DFT results

At the r²SCAN+rVV10 level, a (100)-oriented surface of Zr₂Sn (space group #129) (slab thickness = 8.1 Å) shows a work function Φ of 3.85 eV.
According to r²SCAN, a (112̄0)-oriented surface of W₄Mo₃ (space group #160) (slab thickness = 4.4 Å) has a work function Φ of 4.52 eV.
At the HSE06 level, a (110)-oriented surface of NbV₄W₅ (space group #123) (slab thickness = 4.4 Å) shows a work function Φ of 4.71 eV.
At the HSE06 level, the (100) surface of PdAu2Zn6 (space group C2/m) (16.7 Å film) shows a work function Φ of 4.13 eV.
According to v2-sregTM, a (001)-oriented film of CsF₂ (~11 Å thick) has a work function Φ of 6.95 eV.
According to r²SCAN, a (100)-oriented film of Fe₅Pt₅Pd₂ (with a thickness of about 12 Å, orientation given in the ordered crystal's own axes) has a work function Φ of 4.66 eV.
According to HSE06, a (110)-oriented surface of Mn₂AlSi (space group #123) (slab thickness = 4.1 Å) has a work function Φ of 4.43 eV.
According to r²SCAN, a (100)-oriented surface of CaLa₂Pt₂ (space group #127) (slab thickness = 11.9 Å) has a work function Φ of 2.76 eV.
According to HSE06, a (112̄0)-oriented surface of B₅PAs₃Sb (space group #160) (slab thickness = 5.1 Å) (remark: doubtful) has a work function Φ of 5.56 eV.
At the PBEsol level, the (110) surface of Rh4CoGa5 (space group P4/mmm) (4.2 Å film) shows a work function Φ of 4.84 eV.
According to HSE06, the (100) surface of ZnAl (space group P4/nmm) (4.2 Å film) (remark: doubtful) has a work function Φ of 4.08 eV.
At the r²SCAN level, a (001)-oriented surface of Ti₅Ru₆As (space group #71) (slab thickness = 6.4 Å) shows a work function Φ of 4.67 eV.
According to optPBE-vdW, a (100) film of ZrMo4 (about 7 Å thick ({210} on the underlying cubic axes)) has a work function Φ of 4.49 eV.
At the BEEF-vdW level, a (101̄0)-oriented surface of Zr₂TiAl₃ (space group #194) (slab thickness = 4.7 Å) shows a work function Φ of 4.02 eV.
At the r²SCAN level, the (010) surface of Ge3SiC4 (space group Cm) (9.8 Å film) shows a work function Φ of 4.87 eV.
According to r²SCAN+rVV10, a (001)-oriented surface of NiTi (space group #11) (slab thickness = 9.3 Å) has a work function Φ of 4.08 eV.
At the PBEsol level, a (100)-oriented surface of RuRh₃ (space group #139) (slab thickness = 3.8 Å) shows a work function Φ of 5.17 eV.
At the HSE06 level, a sheet of IrCo3Te8 (space group C2/m) (2 layers) shows a work function Φ of 5.27 eV.
At the r²SCAN-L level, a (110)-oriented surface of Sc₅Ru₄Au (space group #123) (slab thickness = 9.1 Å) shows a work function Φ of 3.98 eV.
At the HSE06 level, the (010) surface of LaRuSi2 (space group P21/m) (8.2 Å film) shows a work function Φ of 3.66 eV.
According to vdW-DF3-opt1, a (101)-oriented surface of Pt₄AuCu (space group #123) (slab thickness = 10.7 Å) has a work function Φ of 5.46 eV.
According to LDA, a (001)-oriented surface of YZr₂N₃ (space group #139) (slab thickness = 7.0 Å) (remark: doubtful) has a work function Φ of 2.99 eV.
According to HSE06, a (010)-oriented surface of Ti₂Nb₂CN₃ (space group #12) (slab thickness = 6.1 Å) has a work function Φ of 3.40 eV.
According to PBEsol, the (100) surface of ZrCuGa (space group Pnma) (12.9 Å film) has a work function Φ of 4.65 eV.